{"compound": "trivalent germanium center (three Ge-Ge back bonds) plus added fluorine near the (001) Ge/SiO2 boundary", "system": "1.0 angstroms inside the germanium from interface 2", "method": "HSE06", "remark": "one site in one model; the site was built around H, so may be tight; a lower structure may be missing; not checked against measurements", "energy gained on binding F from an interstitial site 7.1 Å deep in the Ge (positive if bound), with EF at the Ge valence-band maximum [eV]": 1.75, "energy gained on trapping F from an interstitial site 7.1 Å deep in the Ge with EF at Ge midgap [eV]": 1.41, "energy cost of moving the bound F to an interstitial site 7.1 Å into the Ge when the Fermi level lies at the Ge conduction band minimum (CBM) [eV]": 0.75}